First-principles data

At the r2SCAN+U level, ErNi2ScO5 in #14 shows a volume of 10.7 Å³/atom.
At the r2SCAN meta-GGA level, NiPd5In2 in I4mm shows a bulk modulus of 160 GPa.
At the r2SCAN linear response level, CrMoO3 in #13 shows a magnon bandwidth by linear response of 321 meV, a Curie-Weiss temperature by linear response of -516 K, a magnon speed by linear response of 27.7 km/s and a mean-field Néel temperature by linear response of 1282 K.
At the r2SCAN+U level, Y2Mo2O7 in I41/a shows a shear modulus of 92 GPa and a Young's modulus of 239 GPa.
According to r2SCAN+rVV10, BaHgIn2Te4 in #125 has a shear modulus of 17 GPa and a Young's modulus of 42 GPa.
At the r2SCAN+rVV10 level, Mn3SiBi2 in P-1 shows a formation energy of -0.12 eV/atom.
According to UppASD on a fit to orders in HSE06, RbAgFeF6 in Pnma (couplings: orders-hse06, transition: Néel, kelvin: 300) has a frequency of the highest magnons at 300 K of 76.3 THz, a width of the highest magnons' line at 300 K of 5.8 THz and a Néel temperature that the spin dynamics takes of 684 K.
According to r2SCAN+rVV10, IrO(OH) in #31 has a theoretical band gap of 1.78 eV.
At the r2SCAN meta-GGA level, the (110) surface of LuMn4Si2 in P42/mnm shows a surface energy of 1.78 J/m2.
According to r2SCAN meta-GGA, a Fe7Al(131) slab in #12 has a work function of 3.83 eV.
At the the RPA on formation and cohesion (on r2SCAN's orbitals) level, Zr5Os3C in #123 (remark: from hcp Zr) shows a formation energy by the RPA of -0.58 eV per atom.
At the r2SCAN+rVV10 level, BiSbSe4 in Cm shows a formation energy of -0.29 eV/atom.
According to r2SCAN meta-GGA, BaSr2MoSe6 in #142 has a theoretical least direct gap of 1.03 eV.
At the r2SCAN+rVV10 level, AgZn2BSe4 in #121 shows a volume of 20.7 Å³/atom.
According to r2SCAN meta-GGA, Ta2Fe4AlSi in #123 has a formation energy of -0.29 eV/atom.
At the HSE06+D3 level, Bi2IrSe5 in P21/m shows a theoretical least direct gap of 1.21 eV and a density of 8.62 g/cm³.
According to r2SCAN+rVV10, Ni2Sb2Te5 in #1 has a formation energy of -0.17 eV/atom.
At the r2SCAN meta-GGA level, Cd3Be2O5 in #63 shows a density of 5.98 g/cm³, an energy above competing phases of 237 meV/atom and a cohesive energy of 4.21 eV/atom.
At the r2SCAN meta-GGA level, the (311) surface of Mn3Co2Si in Fd-3m shows a surface energy of 2.23 J/m2.
At the PBEsol+DMFT at 600 K with J = 0.1 eV and a fixed double counting level, NbMo6S8 in #148 (j: 0.1, double counting: fixed, bands: pbesol, kelvin: 600) shows a magnetic ions' share of the states at the poorer edge of the gap by DMFT, taken as 0 if there is no gap or a wide band sets it of 0.00 %.
According to r2SCAN meta-GGA, bismuth orthovanadate in #40 has a formation energy of -1.96 eV/atom.
According to r2SCAN+rVV10, GdIBr in #160 (remark: the magnetic order is undecided) has a net magnetic moment of 2.67 μB/atom.
At the r2SCAN meta-GGA level, ScZrMn3Co in P63mc shows a shear modulus of 66 GPa and a Young's modulus of 162 GPa.
According to r2SCAN meta-GGA, CaAs2 in #11 has a formation energy of -0.86 eV/atom.